GGA-PBE gives TaNbW2Mo2 in Amm2 a D(E) averaged from about 0.2 eV below to about 0.2 eV above E<sub>F</sub> of 0.477 states/eV per atom.
GGA-PBE gives WSnSe4 in P-6m2 (-1.2% biaxial strain in the (0001) plane) a D(E) averaged from about 0.2 eV below to about 0.2 eV above E<sub>F</sub> of 0.356 states/eV per atom.
revPBE predicts that MoRu2Al in Fm-3m (at 9 GPa) has a D(E) averaged from about 0.2 eV below to about 0.2 eV above E<sub>F</sub> of 0.912 states/eV per atom and an avg. Fermi velocity v<sub>F</sub> of 2.476 10⁵ m/s.
GGA-PBEsol predicts that cubic SnAu<sub>2</sub>Cd in F-43m, No. 216 has a D(E) averaged from about 0.2 eV below to about 0.2 eV above E<sub>F</sub> of 0.362 states/eV per atom and an avg. Fermi velocity v<sub>F</sub> of 11.43 10⁵ m/s.